Computed values

crystal	symmetry	system	method	result	lab value
EuAu<sub>4</sub>Sb<sub>12</sub>	#204	-	PBE+U	unit-cell parameter a 9.913 angstrom	-
DyIrCo<sub>2</sub>	#166	-	PBE	unit-cell parameter a 5.048 angstrom; cell parameter along the c axis 25.30 angstrom	-
LaFeO3	Pm-3m	-	PBEsol	unit-cell parameter a 3.808 angstrom; crystal density 7.303 g cm⁻³; ⟨d$_{NN}$⟩ 2.061 angstrom	LaFeO3 (orthorhombic perovskite, Pbnm, Pnma): density 6.705 g/cm³ (powder, XRD Rietveld refinement)
SnGe2SiO8	Imm2	at 4 GPa	r2SCAN	unit-cell parameter a 6.200 angstrom; cell parameter along the b axis 6.314 angstrom; cell parameter along the c axis 5.818 angstrom; crystal density 6.125 g cm⁻³; ⟨d$_{NN}$⟩ 1.835 angstrom	-
TiMo3Co8	P-4m2	-	PBEsol	unit-cell parameter a 4.636 angstrom; cell parameter along the c axis 6.547 angstrom; crystal density 9.525 g cm⁻³; ⟨d$_{NN}$⟩ 2.433 angstrom	-
ordered Hf$_{0.75}$Zr$_{0.25}$Se$_2$	#38	-1.5% biaxial strain in the (001) plane	PBEsol	unit-cell parameter a 4.502 angstrom; cell parameter along the b axis 8.980 angstrom; cell parameter along the c axis 13.40 angstrom; crystal density 7.716 g cm⁻³; ⟨d$_{NN}$⟩ 2.632 angstrom; minimum first-shell coordination distance d$_{min}$ of Se 2.626 angstrom	-
LiCoP<sub>2</sub>O<sub>7</sub>	#1	-	PBE+U	unit-cell parameter a 4.519 angstrom; cell parameter along the b axis 5.218 angstrom; cell parameter along the c axis 5.225 angstrom	-
O$_6$Pb$_2$SnTi	#99	+0.5% uniaxial strain along [001]	PBEsol	unit-cell parameter a 3.986 angstrom; cell parameter along the c axis 8.215 angstrom; crystal density 8.610 g cm⁻³; ⟨d$_{NN}$⟩ 2.078 angstrom; minimum first-shell coordination distance d$_{min}$ of O 1.813 angstrom; longest O bond length in the first coordination shell 2.126 angstrom	-